DFT results

1. amorphous indium gallium zinc oxide with an atomic ratio of In:Ga:Zn = 1:4:1, metal atom (of those within 4 Å) whose 1s level changes most at interstitial H (charge +1): HSE06 ΔSCF on r2SCAN geometries (remark: not checked against measurements; a learned potential made the glass; some sites include a lasting rearrangement of the glass) intersite spread in the chemical shift of the Ga 2p photoelectron binding energy (1σ, restricted to the 7 sites where that atom is Ga) 0.20 eV
2. monoclinic Ga2O3, Ga-site Al, tetrahedral Ga site, neutral, 1e20 defects/cm³, 300 K, relaxation-time approximation: PBEsol (partly with r2SCAN force constants) + T-matrix and Boltzmann transport (remark: the same calculation in r2SCAN missed its lab check) phonon frequency at 50% thermal conductivity accumulation 2.2 THz, phonon mean free path at 50% cumulative thermal conductivity 78 nm
3. reaction TiCpCl* → TiCl* + (Cp)* on Si-terminated C54-TiSi2(111) precovered with 8.8 Si per nm², 1.36 nm² cell: rev-vdW-DF2 (remark: this method missed its lab check on clean surfaces' barriers; the saddle is mainly another motion than the bond's breaking; the clean surface's value is doubtful) ΔΔE_TS (covered − clean, each vs. gas phase) -0.12 eV
4. InGaZnO4 (P2/m), P on O's site, with its cations ordered, in its lowest form at each charge: HSE (remark: not checked against measurements) formation energy change ΔE_form at the VBM for defect charge -1 and a -1.5% hydrostatic change in cell volume 279 meV, formation energy change ΔE_form at the VBM for defect charge -1 and a +1.5% hydrostatic change in cell volume -270 meV, ΔE_form (-2% biaxial strain, (001) plane, q = -1, EF at VBM) 306 meV, ΔE_form (+2% biaxial strain, (001) plane, q = -1, EF at VBM) -340 meV, ΔEf (q = -1, EF = E_VBM) at -1% strain under uniaxial stress along [100] 48 meV, ΔEf (q = -1, EF = E_VBM) at +1% strain under uniaxial stress along [100] -54 meV